DFT results

crystal  space group  system  method  electron-phonon interaction constant lambda  electron mean free path at room temperature [nm]
Sc3CuGaAl2Ge2  Amm2  -  DFT-r2SCAN  0.389  5.859
Sc4NS3  Cmmm  using the Sc4BS3 cell parameters  DFT-PBEsol  0.355  5.341